Calculated properties

compound & symmetry & case & method & result \\
\hline
BNbSe & P$\bar{3}$m1 & spin-orbit: if heavy & r2SCAN meta-GGA & r2SCAN square-wire resistivity ρ (w = 8 nm, T = 300 K, any SOC correction included) 49.9 uOhm cm \\
B$_4$CaN$_2$OSc$_4$ & P$\bar{3}$m1 & spin-orbit: if heavy & r2SCAN meta-GGA & r2SCAN square-wire resistivity ρ (w = 8 nm, T = 300 K, any SOC correction included) 28.8 uOhm cm \\
calcium subnitride & R$\bar{3}$m & - & r2SCAN meta-GGA & r2SCAN square-wire resistivity ρ (w = 8 nm, T = 300 K, any SOC correction included) 26.2 uOhm cm; electron Drude lifetime τ$_D$ at T = 300 K from r2SCAN, with spin–orbit correction if any 62.6 fs; ρ$_{ph}$(77 K) from Ziman's formula (r2SCAN, with any SOC correction) 0.88 uOhm cm; ħω_p (r2SCAN, incl. any SOC correction) 2.82 eV; relative increase in electron-phonon resistivity with temperature at 300 K in r²SCAN (spin-orbit correction included, if any) 0.410 % per K; maximum-to-minimum directional resistivity ratio from r2SCAN with any spin-orbit coupling correction 21.25 \\
Sr4YN3 & R-3m & spin-orbit: if heavy & r2SCAN meta-GGA & r2SCAN square-wire resistivity ρ (w = 8 nm, T = 300 K, any SOC correction included) 21.9 uOhm cm \\
C$_3$Cr$_4$N & P$\bar{6}$m2 & spin-orbit: if heavy & r2SCAN meta-GGA & r2SCAN square-wire resistivity ρ (w = 8 nm, T = 300 K, any SOC correction included) 10.6 uOhm cm \\
AlBe$_6$CuLi & P3m1 & - & r2SCAN meta-GGA & r2SCAN square-wire resistivity ρ (w = 8 nm, T = 300 K, any SOC correction included) 29.3 uOhm cm; electron Drude lifetime τ$_D$ at T = 300 K from r2SCAN, with spin–orbit correction if any 17.3 fs; ρ$_{ph}$(77 K) from Ziman's formula (r2SCAN, with any SOC correction) 0.63 uOhm cm; ħω_p (r2SCAN, incl. any SOC correction) 4.32 eV; temperature coefficient of the phonon-limited resistivity at 300 K 0.529 % per K; maximum-to-minimum directional resistivity ratio from r2SCAN with any spin-orbit coupling correction 1.42 \\
Cu$_2$Si$_2$Y & I4/mmm & spin-orbit: if heavy & r2SCAN meta-GGA & r2SCAN square-wire resistivity ρ (w = 8 nm, T = 300 K, any SOC correction included) 26.2 uOhm cm \\
Na4Pd2O & Pmma & - & r2SCAN meta-GGA & r2SCAN square-wire resistivity ρ (w = 8 nm, T = 300 K, any SOC correction included) 18.5 uOhm cm; Drude relaxation time at 300 K 25.9 fs; ρ$_{ph}$(77 K) from Ziman's formula (r2SCAN, with any SOC correction) 2.47 uOhm cm; unscreened plasma frequency ω$_p$ from the r²SCAN functional 3.69 eV; relative increase in electron-phonon resistivity with temperature at 300 K in r²SCAN (spin-orbit correction included, if any) 0.357 % per K; maximum-to-minimum directional resistivity ratio from r2SCAN with any spin-orbit coupling correction 30.42 \\
Tc$_2$TiV & Fm$\bar{3}$m & spin-orbit: if heavy & r2SCAN meta-GGA & r2SCAN square-wire resistivity ρ (w = 8 nm, T = 300 K, any SOC correction included) 18.2 uOhm cm \\
B$_2$N$_3$Ti$_4$ & P$\bar{3}$m1 & spin-orbit: if heavy & r2SCAN meta-GGA & r2SCAN square-wire resistivity ρ (w = 8 nm, T = 300 K, any SOC correction included) 36.9 uOhm cm \\
Sc2AlB6 & P6/mmm & spin-orbit: if heavy & r2SCAN meta-GGA & r2SCAN square-wire resistivity ρ (w = 8 nm, T = 300 K, any SOC correction included) 18.8 uOhm cm \\
Al$_2$NSiZr$_5$ & C2/m & spin-orbit: if heavy & r2SCAN meta-GGA & r2SCAN square-wire resistivity ρ (w = 8 nm, T = 300 K, any SOC correction included) 109.9 uOhm cm \\
AsNi$_2$Se & P$\bar{6}$m2 & spin-orbit: if heavy & r2SCAN meta-GGA & r2SCAN square-wire resistivity ρ (w = 8 nm, T = 300 K, any SOC correction included) 36.0 uOhm cm \\
CInTi$_2$ & R$\bar{3}$m & spin-orbit: if heavy & r2SCAN meta-GGA & r2SCAN square-wire resistivity ρ (w = 8 nm, T = 300 K, any SOC correction included) 20.7 uOhm cm \\
Al$_5$Nb$_2$Zn & P4/mmm & spin-orbit: if heavy & r2SCAN meta-GGA & r2SCAN square-wire resistivity ρ (w = 8 nm, T = 300 K, any SOC correction included) 57.7 uOhm cm \\
Sc7ZrNb2N10 & R-3m & spin-orbit: if heavy & r2SCAN meta-GGA & r2SCAN square-wire resistivity ρ (w = 8 nm, T = 300 K, any SOC correction included) 64.2 uOhm cm \\
B$_5$NbSc$_2$ & Cmcm & spin-orbit: if heavy & r2SCAN meta-GGA & r2SCAN square-wire resistivity ρ (w = 8 nm, T = 300 K, any SOC correction included) 18.0 uOhm cm \\
B$_4$ScTi & Pmmm & spin-orbit: if heavy & r2SCAN meta-GGA & r2SCAN square-wire resistivity ρ (w = 8 nm, T = 300 K, any SOC correction included) 21.2 uOhm cm \\
AlB$_6$Mg$_3$O & R3m & spin-orbit: if heavy & r2SCAN meta-GGA & r2SCAN square-wire resistivity ρ (w = 8 nm, T = 300 K, any SOC correction included) 14.6 uOhm cm \\
C15 Cu$_2$Mg & - & spin-orbit: if heavy & r2SCAN meta-GGA & r2SCAN square-wire resistivity ρ (w = 8 nm, T = 300 K, any SOC correction included) 14.8 uOhm cm \\
MoAlB MAB phase & Cmcm & spin-orbit: if heavy & r2SCAN meta-GGA & r2SCAN square-wire resistivity ρ (w = 8 nm, T = 300 K, any SOC correction included) 23.6 uOhm cm \\
NY$_2$ & R$\bar{3}$m & - & r2SCAN meta-GGA & r2SCAN square-wire resistivity ρ (w = 8 nm, T = 300 K, any SOC correction included) 47.5 uOhm cm; Drude relaxation time at 300 K 9.1 fs; ρ$_{ph}$(77 K) from Ziman's formula (r2SCAN, with any SOC correction) 5.28 uOhm cm; unscreened plasma frequency ω$_p$ from the r²SCAN functional 3.43 eV; relative increase in electron-phonon resistivity with temperature at 300 K in r²SCAN (spin-orbit correction included, if any) 0.393 % per K; maximum-to-minimum directional resistivity ratio from r2SCAN with any spin-orbit coupling correction 3.52 \\
AlCuGaNb & Pmmm & spin-orbit: if heavy & r2SCAN meta-GGA & r2SCAN square-wire resistivity ρ (w = 8 nm, T = 300 K, any SOC correction included) 28.7 uOhm cm \\
AlCaCu$_2$ & P6$_3$/mmc & spin-orbit: if heavy & r2SCAN meta-GGA & r2SCAN square-wire resistivity ρ (w = 8 nm, T = 300 K, any SOC correction included) 10.6 uOhm cm \\
GeNi$_3$ & P6$_3$/mmc & spin-orbit: if heavy & r2SCAN meta-GGA & r2SCAN square-wire resistivity ρ (w = 8 nm, T = 300 K, any SOC correction included) 12.7 uOhm cm \\
B$_{10}$Be$_2$Ti$_5$V & Amm2 & spin-orbit: if heavy & r2SCAN meta-GGA & r2SCAN square-wire resistivity ρ (w = 8 nm, T = 300 K, any SOC correction included) 30.6 uOhm cm \\
B$_8$Cr$_3$V & Pm & spin-orbit: if heavy & r2SCAN meta-GGA & r2SCAN square-wire resistivity ρ (w = 8 nm, T = 300 K, any SOC correction included) 14.2 uOhm cm \\
Al$_3$C$_7$Zr$_5$ & P3m1 & spin-orbit: if heavy & r2SCAN meta-GGA & r2SCAN square-wire resistivity ρ (w = 8 nm, T = 300 K, any SOC correction included) 47.1 uOhm cm \\
C$_4$OScZr$_4$ & I4/mmm & - & r2SCAN meta-GGA & r2SCAN square-wire resistivity ρ (w = 8 nm, T = 300 K, any SOC correction included) 37.5 uOhm cm; electron Drude lifetime τ$_D$ at T = 300 K from r2SCAN, with spin–orbit correction if any 17.0 fs; ρ$_{ph}$(77 K) from Ziman's formula (r2SCAN, with any SOC correction) 1.15 uOhm cm; ħω_p (r2SCAN, incl. any SOC correction) 3.75 eV; temperature coefficient of the phonon-limited resistivity at 300 K 0.496 % per K; maximum-to-minimum directional resistivity ratio from r2SCAN with any spin-orbit coupling correction 5.95 \\
Sc$_5$Si$_6$ & Cmmm & - & r2SCAN meta-GGA & r2SCAN square-wire resistivity ρ (w = 8 nm, T = 300 K, any SOC correction included) 19.0 uOhm cm; electron Drude lifetime τ$_D$ at T = 300 K from r2SCAN, with spin–orbit correction if any 17.6 fs; ρ$_{ph}$(77 K) from Ziman's formula (r2SCAN, with any SOC correction) 2.35 uOhm cm; ħω_p (r2SCAN, incl. any SOC correction) 3.33 eV; relative increase in electron-phonon resistivity with temperature at 300 K in r²SCAN (spin-orbit correction included, if any) 0.404 % per K; maximum-to-minimum directional resistivity ratio from r2SCAN with any spin-orbit coupling correction 4.33 \\
H$_6$MgZr$_2$ & P$\bar{3}$m1 & spin-orbit: if heavy & r2SCAN meta-GGA & r2SCAN square-wire resistivity ρ (w = 8 nm, T = 300 K, any SOC correction included) 28.4 uOhm cm \\
In$_2$Ni$_3$S$_2$ & R$\bar{3}$m & spin-orbit: if heavy & r2SCAN meta-GGA & r2SCAN square-wire resistivity ρ (w = 8 nm, T = 300 K, any SOC correction included) 39.2 uOhm cm \\